DFT results

Co2 Cu1 Ru1 (Cm), (100) biaxial strain, ε = -3%
functional: LDA
mean density of states in a window of roughly ±0.2 eV centred on E$_F$: 1.432 states/eV per atom
average v$_F$: 2.225 10⁵ m/s
near-E$_F$ spin polarization: -13.91 %
largest on-site spin moment: 1.319 μB

C2 Ge1 Si2 (R3m)
functional: rVV10
mean density of states in a window of roughly ±0.2 eV centred on E$_F$: 0.188 states/eV per atom

Au3 Ni3 Sn2 (R3m), pressurized to 20 GPa
functional: vdW-DF-C09
mean density of states in a window of roughly ±0.2 eV centred on E$_F$: 0.439 states/eV per atom

NbV (Cmmm), +0.75% shear strain between [100] and [001]
functional: r2SCAN
mean density of states in a window of roughly ±0.2 eV centred on E$_F$: 1.513 states/eV per atom
average v$_F$: 4.162 10⁵ m/s
elastic strain energy: 0.032 meV/atom
shear stress τ: 0.018 GPa

Ce1 Ni4 Pb1 (Cmmm)
functional: rSCAN
remark: doubtful
mean density of states in a window of roughly ±0.2 eV centred on E$_F$: 1.407 states/eV per atom

Si3C2Ge (P3m1)
functional: GFN1-xTB (tight binding)
remark: doubtful: it relaxed to a cell whose proportions differ from the given one's by over 8%
mean density of states in a window of roughly ±0.2 eV centred on E$_F$: 0.109 states/eV per atom
modulus of rigidity (Hill average): 74.93 GPa
aggregate Young's modulus Y (VRH): 189.5 GPa
elastic modulus C$_{11}$: 227.2 GPa
elastic modulus C$_{12}$: 61.90 GPa
elastic modulus C$_{13}$: 83.34 GPa

H1 Mn1 Mo1 (P3m1)
functional: LDA
mean density of states in a window of roughly ±0.2 eV centred on E$_F$: 0.712 states/eV per atom
average v$_F$: 2.988 10⁵ m/s

YAlGe (Cmcm)
functional: PBEsol
mean density of states in a window of roughly ±0.2 eV centred on E$_F$: 0.263 states/eV per atom